| crystal | system | functional | remark | result |
|---|---|---|---|---|
| loss of one H atom from adsorbed Ru(C2H5)Cl(CO)3 to the Ru(0001) surface, leaving Ru(C2H4)Cl(CO)3* and H* | - | harmonic transition-state theory on rev-vdW-DF2 | this method missed its lab check on barriers; a ligand is bound by another atom than usual; further bonds break past the saddle | log10(kf/s⁻¹) at 200 °C 3.2; log10(kf/s⁻¹) at 300 °C 4.8; log10(kf/s⁻¹) at 400 °C 6.0; log10 of the reverse rate coefficient in s⁻¹ per surface site at 300 °C, for unit coverages of the reacting species -0.7 |
| CCCCC* → CCC* + C2* on Si-terminated IrSi(011) (b < a < c) | - | harmonic transition-state theory on rev-vdW-DF2 | this method missed its lab check on barriers | log10(kf/s⁻¹) at 200 °C -1.2; log10(kf/s⁻¹) at 300 °C 1.2; log10(kf/s⁻¹) at 400 °C 2.8; log10 of the reverse rate coefficient in s⁻¹ per surface site at 300 °C, for unit coverages of the reacting species 5.0 |
| reaction CuCl* → Cu* + Cl* on Al-terminated θ-CuAl2(001) precovered with 6.8 CH3 per nm² | 1.46 nm² cell | harmonic transition-state theory on rev-vdW-DF2 | this method missed its lab check on clean surfaces' barriers; the surface itself rearranges; the layer rearranges into a higher form than its reference, and a lower one may exist; an adsorbed state may be short-lived; the saddle has no imaginary mode on a rigid slab | log10(kf/s⁻¹) at 200 °C 6.5; log10(kf/s⁻¹) at 300 °C 7.4; log10(kf/s⁻¹) at 400 °C 8.1 |
| *SiH2OC(CF3)(CHC(CF3)(O)) dissociation to *hfac + *SiH2 on Rh(211) | hfac: hexafluoroacetylacetonate | harmonic transition-state theory on optB88-vdW//rev-vdW-DF2 | the same calculation in rev-vdW-DF2 missed its lab check on barriers; further bonds break past the saddle | log10(kf/s⁻¹) at 200 °C 11.3; log10(kf/s⁻¹) at 300 °C 11.5; log10(kf/s⁻¹) at 400 °C 11.7; log10 of the reverse rate coefficient in s⁻¹ per surface site at 300 °C, for unit coverages of the reacting species 7.4 |
| Al(N(CH3)2)(Me-amd)(ads) → Al(N(CH3)2)(ads) + Me-amd(ads) on Al3Sc(111) (Al/Sc termination) | Me-amd: N,N'-dimethylacetamidinate | harmonic transition-state theory on RPBE//rev-vdW-DF2 | DFT didn't follow the whole path | log10(kf/s⁻¹) at 200 °C -2.5; log10(kf/s⁻¹) at 300 °C -0.1; log10(kf/s⁻¹) at 400 °C 1.5; log10 of the reverse rate coefficient in s⁻¹ per surface site at 300 °C, for unit coverages of the reacting species 6.8 |
| *CH2CHCHCH2 + *O → *CH2CHCCH2 + *OH on Ir(211) | - | harmonic transition-state theory on optB88-vdW//rev-vdW-DF2 | the same calculation in rev-vdW-DF2 missed its lab check on barriers | log10 k_fwd (s⁻¹ per site, unit coverages) at 200 °C -9.7; log10 k_fwd (s⁻¹ per site, unit coverages) at 300 °C -5.7; log10 k_fwd (s⁻¹ per site, unit coverages) at 400 °C -2.9; log10 of the reverse rate coefficient in s⁻¹ per surface site at 300 °C, for unit coverages of the reacting species -0.6 |
| surface reaction CH3(ads) → CH2(ads) + H(ads) on C49-TiSi2(021) with Si termination (lattice parameters a < c < b) | - | harmonic transition-state theory on r²SCAN+rVV10//rev-vdW-DF2 | the same calculation in rev-vdW-DF2 missed its lab check on barriers | log10(kf/s⁻¹) at 200 °C 3.5; log10(kf/s⁻¹) at 300 °C 5.1; log10(kf/s⁻¹) at 400 °C 6.3; log10 of the reverse rate coefficient in s⁻¹ per surface site at 300 °C, for unit coverages of the reacting species 8.0 |
| the reaction Ta(N(CH3)2)2N* → Ta(N(CH3)2)2* + N* on N-terminated ε-TaN(10-11) | - | harmonic transition-state theory on optB88-vdW//rev-vdW-DF2 | the same calculation in rev-vdW-DF2 missed its lab check on barriers; the saddle has no imaginary mode on a rigid slab | log10(kf/s⁻¹) at 200 °C -4.1; log10(kf/s⁻¹) at 300 °C -1.1; log10(kf/s⁻¹) at 400 °C 1.0; log10 of the reverse rate coefficient in s⁻¹ per surface site at 300 °C, for unit coverages of the reacting species 9.8 |
| SiCl3N(CH3)2* → N(CH3)2* + SiCl3* on Si-terminated PtSi(011) (b < a < c) | - | harmonic transition-state theory on r²SCAN+rVV10//rev-vdW-DF2 | the same calculation in rev-vdW-DF2 missed its lab check on barriers | log10(kf/s⁻¹) at 200 °C 5.2; log10(kf/s⁻¹) at 300 °C 6.5; log10(kf/s⁻¹) at 400 °C 7.4; log10 of the reverse rate coefficient in s⁻¹ per surface site at 300 °C, for unit coverages of the reacting species -5.6; log10 of the probability of reaction per surface impingement from the gas at 300 °C -3.0 |
| reaction TaCp(CO)3* → TaCp(CO)2* + CO* on Si-terminated TaSi2(10-12) | - | harmonic transition-state theory on optB88-vdW//rev-vdW-DF2 | the same calculation in rev-vdW-DF2 missed its lab check on barriers; the surface itself rearranges; the barrier may be far too high, as the path may not begin at the reactant's lowest pose; an earlier saddle may be higher | log10(kf/s⁻¹) at 200 °C 4.7; log10(kf/s⁻¹) at 300 °C 6.3; log10(kf/s⁻¹) at 400 °C 7.4; log10 of the reverse rate coefficient in s⁻¹ per surface site at 300 °C, for unit coverages of the reacting species 0.9 |
| dissociation of adsorbed CH3CH2C into adsorbed CH3CHC and an adsorbed H atom on Ni-terminated δ-Ni2Si(100) (axes b < a < c) | - | harmonic transition-state theory on RPBE//rev-vdW-DF2 | - | log10(kf/s⁻¹) at 200 °C 9.8; log10(kf/s⁻¹) at 300 °C 10.4; log10(kf/s⁻¹) at 400 °C 10.8; log10 of the reverse rate coefficient in s⁻¹ per surface site at 300 °C, for unit coverages of the reacting species 8.2 |
| loss of one F atom from adsorbed SiClF2 to the surface, forming SiClF* and F*, on Si-terminated Mo5Si3(110) | - | harmonic transition-state theory on RPBE//rev-vdW-DF2 | - | log10(kf/s⁻¹) at 200 °C 7.8; log10(kf/s⁻¹) at 300 °C 8.7; log10(kf/s⁻¹) at 400 °C 9.3; log10 of the reverse rate coefficient in s⁻¹ per surface site at 300 °C, for unit coverages of the reacting species 8.0 |
| CH3CH(CH)NCH(a) → CH3CHCH(a) + HCN(a), CoAl(110), Al/Co termination | - | harmonic transition-state theory on rev-vdW-DF2 | this method missed its lab check on barriers | log10(kf/s⁻¹) at 200 °C 8.6; log10(kf/s⁻¹) at 300 °C 9.5; log10(kf/s⁻¹) at 400 °C 10.1; log10 of the reverse rate coefficient in s⁻¹ per surface site at 300 °C, for unit coverages of the reacting species 1.3 |
| Si3H8* dissociation to SiH3SiH2SiH2* and H* on the Ni/Si-terminated NiSi(111) surface with 2.6 preadsorbed Si atoms per nm² | 1.16 nm² cell | harmonic transition-state theory on RPBE//rev-vdW-DF2 | the reactant is unbound in this method, so this means little | log10(kf/s⁻¹) at 200 °C 3.7; log10(kf/s⁻¹) at 300 °C 5.1; log10(kf/s⁻¹) at 400 °C 6.0 |
| the reaction SiClF2* → SiClF* + F* on Si-terminated tetragonal WSi2(112) | - | harmonic transition-state theory on RPBE//rev-vdW-DF2 | the surface itself rearranges | log10(kf/s⁻¹) at 200 °C 5.6; log10(kf/s⁻¹) at 300 °C 6.8; log10(kf/s⁻¹) at 400 °C 7.6; log10 of the reverse rate coefficient in s⁻¹ per surface site at 300 °C, for unit coverages of the reacting species 7.0 |
| reaction Mo((CH3)3CN)2Cl2* → Mo(CH3C(CH2)(CH3)N)((CH3)3CN)Cl2* + H* on Mo(110) precovered with 6.8 N per nm² | 1.75 nm² cell | harmonic transition-state theory on r²SCAN+rVV10//rev-vdW-DF2 | the same calculation in rev-vdW-DF2 missed its lab check on clean surfaces' barriers; the surface itself rearranges; the layer rearranges into a higher form than its reference, and a lower one may exist; it may split as it lands | log10(kf/s⁻¹) at 200 °C 1.9; log10(kf/s⁻¹) at 300 °C 3.8; log10(kf/s⁻¹) at 400 °C 5.1 |